First-principles data

Crystal	Space group	Case	Functional	Remark	Result
Sn₅Ga₃Cu₃Ir₈Ta₈(112̄0) slab	R3m	-	DFT (r2SCAN)	-	surface energy 2.12 J/m2
ScPt7	Cmmm	-	DFT (r2SCAN)	-	volume 15.5 Å³/atom
Nb₂AgF₁₂	P1̄	-	r2SCAN+rVV10	-	shear modulus 12 GPa; Young's modulus 30 GPa
LaSbSe₄	P2₁/m	-	r2SCAN+D4	-	energy of formation -1.04 eV/atom
Hg₃Na₁₆Te₈	R3m	-	r2SCAN+rVV10	-	shear modulus 9 GPa; Young's modulus 25 GPa
Mg₃Sr₂Se₅	R3̄m	-	DD-RSH-CAM with spin-orbit coupling	-	computed excess of the least direct gap over the band gap by DD-RSH-CAM 0.12 eV
InGa5Sb29	P3m1	-	r2SCAN+rVV10	-	energy of formation -0.03 eV/atom
AlTe	P21/c	-	r2SCAN+rVV10	-	volume 33.1 Å³/atom
ZnHgTe₂	I4̄2d	-	hybrid DFT (HSE06)	-	volume 31.9 Å³/atom
FeSi-type OsSi(1 0 0) slab	P2₁3	-	DFT (r2SCAN)	on (100), nearest to Os	energy of CH4's fragments side by side in r2SCAN -0.24 eV
YSr₂SbO₆	Fm3̄m	-	r2SCANh	-	volume 14.2 Å³/atom
ZnGa4As4Te	I-4	-	DFT (r2SCAN)	-	shear modulus 40 GPa; Young's modulus 100 GPa
Th10Pt8Sn5	Fmm2	-	DFT (r2SCAN)	-	energy of formation -1.03 eV/atom
Ga₄SiS₈	F4̄3m	-	r2SCAN+rVV10	-	computed band gap 0.88 eV
VNb₁₁Si₁₁B(1 1 0) slab	Amm2	-	DFT (r2SCAN)	-	surface energy 1.72 J/m2
β-Ca₂SiO₄	P2₁/c	interstitial copper (Cuᵢ)	the study of a defect (r2SCAN, against HSE06's band edges)	-	defect's formation energy in mid-gap, under the growth that favours it 3.07 eV; mid-gap cost of interstitial Cu from its element 3.07 eV
BiLuAsCl₃	P3̄	-	r2SCAN+rVV10	-	density 5.13 g/cm³; energy above competing phases 58 meV/atom; cohesive energy 4.06 eV/atom
Rb2Ba3Si4Te4O24	R-3	-	hybrid DFT (HSE06)	-	computed band gap 5.25 eV
In₁₃GdTeSe₂₀	P1	-	r2SCAN+rVV10	the magnetic order is undecided	net moment 0.20 μB/atom
SnGa₂MgN₄	Pmn2₁	-	DFT (r2SCAN)	-	energy of formation -0.55 eV/atom
Mo₂SbS₂	P2₁/m	-	DFT (r2SCAN)	-	energy of formation -0.61 eV/atom
Pd₃Ir₅Mn₄	P4mm	-	DFT (r2SCAN)	-	density 14.56 g/cm³; energy above competing phases 53 meV/atom; cohesive energy 5.38 eV/atom; states at Fermi level 0.72 per eV per atom
In₄Tl₃KTe₈(1 0 0) slab	P422	-	r2SCAN+rVV10	-	surface energy 0.31 J/m2
Re₂Ta₃(1 0 5) slab	I4/mmm	-	DFT (r2SCAN)	-	surface energy 3.25 J/m2